Computed values

formula  symmetry  method  remark  ΔE_mix vs. C2/m Ti2N2O and C2/m Zr2N2O [meV/atom]
monoclinic Zr3TiN4O2  #8  r²SCANh  doubtful: the cell and its end members may not have kept one structure  0.936
monoclinic ZrTi3N4O2  #8  r²SCANh  doubtful: the cell and its end members may not have kept one structure  -3.649